Computed values

| formula | system | theory | remark | result |
|---|---|---|---|---|
| clean Cu(111) surface | Ru atom (bonded to 5 C, and to 2 Cu of the surface) of intact adsorbed tricarbonyl(1,3-cyclohexadiene)ruthenium, 1.14 nm⁻² coverage | r2SCAN+rVV10 | partly dissociated, with a bond stretched by over 18%; at best metastable, as a reacted form is lower | smallest bond length d(Ru–C) 1.87 Å; largest bonded Ru–C distance 2.50 Å; shortest Ru–Cu bond length to the surface 2.55 Å; longest adsorbate–surface Ru–Cu bond 2.57 Å; height along the surface normal, measured from the adsorbate-free slab's topmost heavy atom 2.1 Å |
| indium antimonide (InSb) | substitutional iodine on the antimony site | r2SCAN+rVV10 | - | Bader charge of the I atom in charge state +2 -0.50 e |